Computed values

crystal & space group & theory & result \\
\hline
AgCuLa$_2$ & P4/mmm, #123 & HISS & computed energy gap 0.00 eV \\
Si$_3$Y & I4/mmm, #139 & r2SCAN+D3(BJ) & electronic density of states near the Fermi level (within about 0.4 eV) 0.330 states/eV per atom \\
AlN$_4$Sc$_3$ & Pmmn, #59 & r2SCAN & mean atomic volume 10.7 Å³/atom \\
HfS$_4$Zr & C2/c, #15 & TASK & computed energy gap 1.87 eV \\